DFT results

Q: What does PBE give for orthorhombic TiHfN (Cmmm)?
A: The density is 9.52 g/cm³, the energy above competing phases is 7 meV/atom, the cohesive energy is 6.91 eV/atom and the states at Fermi level is 0.46 per eV per atom.

Task: estimate the r²SCAN result for monoclinic Cd3HgTe2Se2 (C2/m).
Answer: formation energy -0.4 eV/atom

Task: estimate the r²SCAN result for La7Cu (P-6m2).
Answer: density 6.00 g/cm³, cohesive energy 3.92 eV/atom and states at Fermi level 0.931 per eV per atom

Task: estimate the r2SCAN+D4 result for monoclinic LuOAt (C2/m).
Answer: net magnetic moment 0.0 μB/atom

Q: What does r²SCAN give for hexagonal Ti2Mg3B10 (P6/mmm)?
A: The resistivity at 300 K of a square wire 8 nm wide in r2SCAN is 16.9 μΩ cm.

Task: estimate the r2SCAN+rVV10 result for orthorhombic YbBr2 (ytterbium dibromide) (Pnnm).
Answer: density 5.80 g/cm³, energy above competing phases 16 meV/atom and cohesive energy 3.90 eV/atom

Task: estimate the PBEsol result for cubic MgLiGe (F-43m) (wavelength: 300, thickness: 10).
Answer: least plasma energy over polarisations 5.29 eV, ratio of the second-greatest to the greatest of the three principal plasma energies 1, width of the clear window above the lowest plasmon 0.00 eV, reflectance at 300 nm 50 %, plasmonic quality −ε1/ε2 at 300 nm 0.36 and lightness L* 46

Task: estimate the r2SCAN+rVV10 result for tetragonal LaH4 (lanthanum tetrahydride) (I4/mmm).
Answer: net magnetic moment 0.0 μB/atom